Simulation summary

crystal  system  functional  remark  result
dissociation of gaseous MoO$_{2}$Cl(NH$_{2}$)⁻ into MoO$_{2}$Cl⁻ and NH$_{2}$  -  ωB97M-V//ωB97X-D3(BJ)  not checked against measurements; a structure keeps a stray imaginary mode; a ground state's spin is unsure  E$_{diss}$ at 0 K 3.27 eV
hydroxylated low-cristobalite SiO$_{2}$(101) with 4.9 non-geminal silanols per nm²  etch step H(g) → H (on its neighbour O), with none of the surface's bonds parted (the first reaction of H• near the Si-O back bond of (*O)2(*S)SiF; S in place of one of the site's O neighbours), surface unit cell of 1.63 nm²  HSE06-D3(BJ)//r2SCAN+rVV10  this method missed its lab check on barriers; another bond may react more easily; semilocal DFT tends to lower or remove radicals' barriers  barrier height measured from the adsorbed state 1.63 eV; transition-state energy relative to the separated reactants 1.60 eV; barrier height for the reverse reaction 0.78 eV; effective activation energy E$_{a}$,eff (largest uphill climb from any state to a later one) 1.63 eV
gas-phase reaction ZnMe2 + NH3 → ZnMe(NH2) + CH4  -  ωB97M(2)//PBE0-D3(BJ)  not checked against measurements; the barrier from the reactants' complex may be much higher  single-step enthalpy barrier at 298 K from separated reactants 117.1 kJ/mol
surface reaction CuF(ads) → Cu(ads) + F(ads) on Cu(111)  -  r2SCAN+rVV10//rev-vdW-DF2  this method puts whole depositions too far uphill  ΔE$_{rxn}$ (species adsorbed separately) -0.02 eV
surface-bound SiC on silicon-terminated tetragonal MoSi$_{2}$(112)  -  RPBE//rev-vdW-DF2  the same calculation in rev-vdW-DF2 missed its lab check; the surface itself rearranges  ΔE$_{f}$ (vs. CH$_{4}$(g), SiH$_{4}$(g), H$_{2}$(g)) 1.89 eV
In$_{2}$O$_{3}$ in the amorphous phase  In atom (bonded to 5 O at 2.08 to 2.27 Å) (the lower in coupling of 2 such), defect-free, melt-quenched sample 2  r2SCAN  such values missed their lab check, which had only other elements; a learned potential made the glass  ¹¹⁵In NMR quadrupolar coupling parameter C_Q -169 MHz; EFG asymmetry parameter η 0.26
pristine (110) facet of Mo  ordered monolayer of the phosphonic acid C12H24F3O3P (R-PO(OH)2 → RPO3H* + ½ H2, R = 12,12,12-trifluorododecyl)  optB88-vdW on rev-vdW-DF2 geometries  this kind of calculation missed its lab check  surface density that minimises the energy per adsorbed molecule (3.58, 4.09 and 4.77 compared) 4.77 molecules/nm²
hydrogenated amorphous carbon (a-C:H) with 36% H (modelled as C96H54)  one NO molecule, at one cell's bottleneck, in a ring of 17 C atoms, centred 1.46 Å from the nearest atom of the undisturbed glass, closest contact N to H 1.98 Å  r2SCAN+rVV10  not checked against measurements; the glass is a bond-switching model; the search can miss sites where the gas takes an electron or reacts; a lower path may be missing  percolation barrier for permeation through the glass, measured from the free gas 1.38 eV; percolation barrier for diffusion through the glass, measured from the deepest site 1.72 eV; permeation-barrier zero-point correction ΔE$_{ZPE}$ 0.05 eV
hydrogen interstitial (H_i) in amorphous In-Ga oxide with In:Ga = 3:1  mean over 4 sites with 1 In and 1 Ga nearby  HSE06  a learned potential made the glass; probably too shallow; leaves out levels buried in the valence band; some of its traps are shallow in r2SCAN, and may ionise in a larger cell  occupied H single-particle level referenced to the conduction band edge, charge -1 -1.63 eV
non-crystalline In–Ga–Zn oxide with [In]:[Ga]:[Zn] = 2:1:1  Zn atom (bonded to 4 O at 1.89 to 2.07 Å) (the higher in coupling of 2 such), defect-free, melt-quenched sample 7  LAK on r2SCAN geometries  such values missed their lab check; a learned potential made the glass  zinc-67 quadrupolar coupling C_Q 27.6 MHz
interstitial H at the Σ3 (111)[1-10] symmetric tilt grain boundary in CsCl-type NiAl  one solute atom per 0.57 nm²  RPBE  not checked against measurements  segregation energy for the energetically preferred site, interstitial solute in bulk NiAl as reference (negative = stable segregation) -0.60 eV
clean (110) surface of tungsten  reaction Ru(tmm)(CO)3 → Ru(tmm)(CO)2* + CO* (Ru(tmm)(CO)3 = tricarbonyl(trimethylenemethane)ruthenium) at a full inhibitor layer of acetic acid (bound by AcOH → C2H3O2* + ½ H2; 7.4 per nm²), less one molecule per cell,, 1.48 nm² slab cell, gas phase at 10 Pa  transition-state theory on rev-vdW-DF2//r2SCAN+rVV10  not checked against measurements; a lower path may exist; an unconfirmed saddle; the inhibitors move aside, over an unknown barrier; with estimated vibrations  Arrhenius activation energy of the reaction from the adsorbed state at 250 °C 2.19 eV; log10 of the first-order rate constant for reaction of the adsorbed species, in s⁻¹, at 250 °C -10.7; log10 of the reverse rate constant in s⁻¹ at 250 °C -8.2; log10 of the fraction of impinging molecules that react at 250 °C -26.9